Within r²SCAN, an O atom (bonded to 1 In, 1 Ga and 2 Zn at 1.84 to 2.29 Å) in low-density non-crystalline InGaZnO4 (mass density 5.53 g/cm³) (quenched sample no. 6, free of defects) (remark: such values missed their lab check; a learned potential made the glass) is found to have a ¹⁷O quadrupole coupling C_Q (eQV_zz/h) of -3.06 MHz and an electric-field-gradient (EFG) asymmetry η of 0.11.